Task: estimate the DFT (r2SCAN) result for the (11-20) surface of K4MgCdSn2 (P-6m2) (7.8 Å film).
Answer: ionisation energy 2.59 eV